Computed values

Q: What does r2SCAN on HSE06 geometries give for Cu replacing Hf in zircon-type HfSiO₄ (charge 0, spin 3/2, about Cs symmetry, nucleus: Cu with 6 O at 1.98 to 2.18 Å, part of the defect and with the most spin) (remark: transition-metal guests' couplings missed their lab check; a lower, rearranged state exists; the ground state is unsure; much of the isotropic part may be the PAW potential's error; the orbital term is left out, and may be large)?
A: The Fermi contact contribution to the ⁶³Cu hyperfine coupling is -150 MHz.

Task: estimate the DFT-HSE06 result for Cu at a substitutional site in diamond-cubic Ge (at the measured lattice, charge -2, spin 1/2, about Cs symmetry, nucleus: Cu with 4 Ge at 2.30 to 2.35 Å, part of the defect, 2.35 Å from the atom with the most spin) (remark: transition-metal guests' couplings missed their lab check; probably depends on the cell's size; sensitive to the k-mesh; much of the isotropic part may be the PAW potential's error; rough, as it's sensitive to the k-mesh; the orbital term is left out, and may be large).
Answer: Fermi contact contribution to the ⁶³Cu hyperfine coupling -39.2 MHz